chalcopyrite MgSiP2 (I-42d), carriers: electrons by hybrid DFT (HSE06) => least vertical distance from the electrons' band to the next, near its edge, in HSE06, up to 5 eV 1.20 eV